Simulation summary

HCOOH* → COOH* + H* on Mo(110) already carrying 5.3 × 10¹⁴ Br adatoms/cm², slab cell with a surface area of 1.12 nm² / RPBE//rev-vdW-DF2 (remark: the barrier may be too high, as the path starts above the reactants' lowest state; the layer rearranges into a higher form than its reference, and a lower one may exist; any barrier to entering the layer is left out) / transition-state energy relative to the gas-phase reactant: 0.44 eV
HfO2(-111) (monoclinic, hydroxylated, 2.3 terminal OH nm⁻² + 2.3 bridging OH nm⁻²), F atom (bonded to C; one of 3 alike) of intact adsorbed CF4, at a coverage of 0.76/nm² / PBEsol ΔSCF on r2SCAN+rVV10 geometries (remark: not checked against measurements) / F 1s core-level shift with respect to C-bound F in gaseous CF4: -0.81 eV
beta-Si3N4, O interstitial (O_i), lowest formation energy configuration for each q / DD-r2SCAN (remark: not checked against measurements) / Ω_rel at q = 0: 2.4 Å³ / slope of the defect formation energy versus biaxial strain in the (001) plane (tensile positive) for charge state 0: -42 meV/% / strain sensitivity of the defect formation energy under [100] uniaxial tensile stress, signed minimum over orientations (q = 0): -79 meV/% / rate of change of the formation energy with uniaxial-stress tensile strain along [100], q = 0, highest value over orientations: 38 meV/%
interstitial H near the interface of h-BN on monolayer MoS2, 0.5 Å into the h-BN from interface 1, bonded to 1 N at charge +1, bonded to 1 S at charge -1 / r2SCAN+rVV10 (remark: one site in one model; shallow levels aren't counted) / equilibrium defect charge for any Fermi-level position within the band gap of monolayer MoS2: 1 e
amorphous Al2O3 with 7.2 OH per nm², reaction Mo(CO)6 → Mo(CO)5* + CO at a full inhibitor layer of ethanethiol (bound by EtSH + OH* → C2H5S* + H2O; 4.5 per nm²), 1.11 nm² cell, gas at 10 Pa / transition-state theory on HSE06-D3(BJ)//r2SCAN+rVV10 (remark: not checked against measurements; from a constrained structure, not a true saddle; one patch of a glass that a learned potential made; the slab has a lower form; with estimated vibrations) / log10(r_net / s⁻¹) per site at 150 °C, competing reactions neglected: -27.9 / log10(r_net / s⁻¹) per site at 250 °C, competing reactions neglected: -22.5 / log10(r_net / s⁻¹) per site at 350 °C, competing reactions neglected: -18.8
α-cristobalite SiO2(101) slab terminated by 4.9 single Si–OH groups per nm² of surface, etch step (*O)3SiF + HCl(g) + H2O(g) → (*O)2SiClF + *OH + H2O(g) (HCl breaking the Si-O back bond, with H2O as the proton's relay), A_cell = 1.63 nm² / HSE06-D3(BJ)//r2SCAN+rVV10 with a CCSD(T) cluster correction (remark: not checked against measurements; a better way to the gas may need less) / E_des of the gaseous product: 0.53 eV
self-trapped holes (a peroxide at charge +2) in amorphous In-Ga-Zn oxide (In:Ga:Zn = 1:4:1), on atoms within a few Å of an O site at the top of the valence band, originally bonded to Ga at 1.90 Å, Zn at 1.91 Å, Zn at 1.98 Å / HSE06 hybrid DFT (remark: a learned potential made the glass; not checked against measurements, and a related check on crystals missed; a single hole may be bound too weakly; one site in one model; includes a lasting rearrangement of the glass) / effective two-electron correlation energy (U_eff): -0.36 eV
GaP (F-43m), [100] tensile deformation with full transverse and shear relaxation / r2SCAN meta-GGA / stored elastic energy at 15% elongation: 155.0 meV per atom / stored elastic energy at 17.5% elongation: 209.8 meV per atom / stored elastic energy at 20% elongation: 271.8 meV per atom / stored elastic energy at 22.5% elongation: 340.0 meV per atom / stored elastic energy at 25% elongation: 413.6 meV per atom / stored elastic energy at 27.5% elongation: 491.0 meV per atom
GaF3···SiCl2 reactant complex on the gas-phase insertion pathway to Ga(SiCl2F)F2, spin singlet / PW6B95-D3(BJ)//ωB97X-D3(BJ) (remark: not checked against measurements) / relative enthalpy at 298 K (vs. separated reactants): -134.1 kJ/mol
Σ3 (110) twist grain boundary in rock-salt HfN / RPBE (remark: not checked against measurements) / GB energy: 1.528 J/m²
gas-phase dissociative electron attachment e⁻ + MgH(NHMe) → MgH + NHMe⁻ / ωB97M-V//ωB97X-D3(BJ) (remark: not checked against measurements) / thermochemical threshold at 0 K: 2.86 eV
amorphous InGaZnO4 (quenching rate = 270 K/ps) with one O atom replaced by F, O site coordinated by one Ga (1.83 Å), one Zn (2.02 Å) and two In (2.14, 2.21 Å) in the pristine host, Fermi level at CBM, relative to ½F2 and ½O2 / r2SCAN meta-GGA (remark: a learned potential made the glass; not checked against measurements; one site in one model; in a larger cell the conduction band may take its electrons; includes a lasting rearrangement of the glass) / ΔE_f (charge -1): 1.17 eV
the reaction WOF4* + H* → WOF3* + HF* on Si-terminated tetragonal WSi2(112) / optB88-vdW//rev-vdW-DF2 (remark: this method puts whole depositions too far uphill) / reaction energy relative to isolated adsorbed species, without coadsorbate interactions: -0.18 eV
Ta3I7 (Cmce) / r2SCAN+rVV10//rev-vdW-DF2 (remark: not checked against measurements) / Δ_fH at T = 298 K, harmonic, referenced to Ta(s) + I2(g) at p(I2) = 1 bar: -0.816 eV atom⁻¹
gas-phase reaction ScCl3(NCMe) → ScCl3 + MeCN, NCMe: acetonitrile / a collision-limit estimate on ωB97M-V//PBE0-D3(BJ) (remark: not checked against measurements) / upper bound on log10(k∞/s⁻¹) at 200 °C: 2.7 / upper bound on log10(k∞/s⁻¹) at 300 °C: 5.2 / upper bound on log10(k∞/s⁻¹) at 400 °C: 7.0
wurtzite GaN with Sc on 41.7% of the cation sites, (0001) film at -2% biaxial strain, one quasi-random Ga28Sc20N48 cell / DFT-LDA (remark: the same calculation in r2SCAN+rVV10 missed its lab check) / ε∞ (E ⊥ c): 6.21 / ε_∞,∥: 6.42